Simulation summary

Crystal  Space group  Method  Result
InRh3Nb2  P4/mmm, no. 123  DFT-r2SCAN  5p orbital population per In atom (occupied states) 2.1; indium 5p band centre (filled states only, Fermi level at zero) -4.04 eV
GaAgLa4  P4/mcc, no. 124  DFT-r2SCAN  4s orbital population per Ga atom (occupied states) 1.1; gallium 4s band centre (filled states only, Fermi level at zero) -5.87 eV; 4p orbital population per Ga atom (occupied states) 2.0; gallium 4p band centre (filled states only, Fermi level at zero) -1.55 eV